DFT results

crystal & system & theory & remark & result \\
\hline
O interstitial near the Al₂SiO₅/GaN(0001) interface & 1.3 Å into amorphous Al₂SiO₅ from interface 2 (N face, (0001̄), of GaN against Al₂SiO₅), bonded to 2 Al + 1 Si at charge +2 and to 3 Al at charge -2 & DFT-HSE06 & one site in one model; the defect moves or rebonds away from this site; this method missed its lab check & isotropic N-14 hyperfine coupling of the atom with the most spin (charge state +2) 19.0 MHz \\
an SnS-type monolayer of SnGeSe2 (Ge and Se above, Sn and Se below) & in a form with the polar displacement turned along the zigzag axis, on the polar form's lattice & r2SCAN+rVV10 & not checked against measurements & energy relative to the polar form 296.44 meV per 4-atom cell \\